First-principles data

Within r2SCAN, F_i in α-TeO2 [P41212] is found to have a distance from the F atom to its nearest neighbour, Te (charge +1) of 1.86 Å and a distance from the F atom to its nearest neighbour, Te (charge -1) of 2.25 Å.